Calculated properties

DFT (r2SCAN) run on α-aluminum(III) oxide, P_O, lowest-energy configuration for each charge state (remark: the supercell may bias an open shell's anisotropy; not checked against measurements) finished: biaxial strain coefficient of the formation energy, (001) plane, tensile strain positive, charge state q = 0 = -448 meV/%, strain derivative of the defect formation energy for uniaxial stress along [100] (tensile strain positive), charge state 0, minimum over defect orientations = -177 meV/%, maximum ∂E_form/∂ε over orientations, uniaxial tension along [100] with lateral relaxation, charge state 0 = -149 meV/%
hybrid DFT (HSE06) run on m-hafnium(IV) oxide, Pd_Hf, lowest-energy configuration for each charge state (remark: the supercell may bias an open shell's anisotropy; not checked against measurements) finished: dE_f/dε_∥ ((001) biaxial strain, tension positive, charge state -1, E_F = E_VBM) = -48 meV/%, first derivative of the defect formation energy with respect to tensile strain, [100] uniaxial stress, q = -1, Fermi level pinned at the top of the valence band = -66 meV/%
hybrid DFT (HSE06) run on InGaZnO4 in P2/m, Sn on In's site next to Zn on Ga's site, with its cations ordered, in its lowest form at each charge (remark: the supercell may bias an open shell's anisotropy; not checked against measurements) finished: dE_f/dε_∥ ((001) biaxial strain, tension positive, charge state +1, E_F = E_VBM) = 71 meV/%, first derivative of the defect formation energy with respect to tensile strain, [100] uniaxial stress, q = +1, Fermi level pinned at the top of the valence band = 13 meV/%
DFT (r2SCAN) run on monoclinic gallium sesquioxide, O_i–Ti_Ga pair, lowest-energy configuration for each charge state (remark: the pair may not be bound; the supercell may bias an open shell's anisotropy; not checked against measurements) finished: dE_f/dε_∥ ((001) biaxial strain, tension positive, charge state +2, E_F = E_VBM) = -127 meV/%, first derivative of the defect formation energy with respect to tensile strain, [100] uniaxial stress, q = +2, Fermi level pinned at the top of the valence band = 6 meV/%
hybrid DFT (HSE06) run on beta-Si3N4 in P63/m, Mn on Si's site, in its lowest form at each charge (remark: the supercell may bias an open shell's anisotropy; not checked against measurements) finished: dE_f/dε_∥ ((001) biaxial strain, tension positive, charge state -2, E_F = E_VBM) = -257 meV/%, rate of change of the formation energy with uniaxial-stress tensile strain along [100], q = -2, Fermi energy at the valence band edge, lowest value over orientations = -112 meV/%, formation energy change per unit tensile strain under [100] uniaxial stress, highest value over orientations, q = -2, E_F at the valence band maximum = -27 meV/%